When Ti4Ga2Sn3Ge3 (space group Cm) is calculated with r²SCAN, the cell volume per atom is 17.9 Å³ per atom. We ran PET-MAD-S 1.6+D3(BJ) (machine-learned potential) on Cu2HgSiTe4 (space group Pmn2_1) and found that its elastic Debye temperature θD is 201.8 K. We ran LDA on Ti2V2SiC2 (space group C2/m) and found that its DOS near EF (about ±0.4 eV) is 0.654 states/eV per atom. When a neutral Cd-on-In antisite defect (6-fold site) in Cd3In2GeO8 (space group Cm) (28 atoms/cell) is calculated with GGA-PBEsol, the largest on-site spin moment is 0.143 μB. When NiAuSnSb (space group P3m1) is calculated with PBEsol+DMFT, the maximum long-time d-shell magnetic moment in the paramagnetic phase is 0.034 μB, the largest instantaneous d-shell magnetic moment is 0.949 μB and the quasi-particle mass in units of the bare band mass is 1.104. We ran GGA-PBEsol on a neutral Au vacancy (12-fold site) in PtAu3In2 (space group C2/m) (36-atom host supercell, chemical potentials taken from the elemental phases) and found that its E_form is 0.39 eV. When a Sc atom occupying a Fe lattice site (next to 4 Fe and 4 Ge) in Fe2CoGe (space group F-43m) (1 of 16 replaced) is calculated with SOGGA (remark: doubtful: it includes the strain energy of another functional's geometry), the energy of substitution is 0.60 eV. We ran r²SCAN on Ga3AlP4 (space group P-1) and found that its unit-cell edge length a is 3.850 Å, its b is 6.660 Å and its lattice parameter c is 13.01 Å. We ran HSE on CaY2Cu (space group P4/mmm) and found that its DOS near EF (about ±0.2 eV) is 0.624 states/eV per atom and its average electron speed at the Fermi level is 3.787 10⁵ m/s. When a neutral As-on-N antisite defect (next to 4 Al) in Ga2Al4N3As3 (space group P3m1) (36-atom host supercell, chemical potentials taken from the elemental phases) is calculated with r²SCAN, the E_form is 0.90 eV. When a neutral Ba-on-In antisite defect (site 1 of 3) in BaAg6In6 (space group C2/m) (26-atom host supercell, chemical potentials taken from the elemental phases) is calculated with LDA (remark: doubtful: it includes the strain energy of another functional's geometry), the E_form is -0.02 eV. We ran GGA-PBEsol on Tl2PdClBr3 (space group Amm2) and found that its calculated maximum bandgap in the neighbourhood of the Fermi energy is 0.569 eV and its calculated ε(lowest unoccupied) − ε(highest occupied) is 0.541 eV.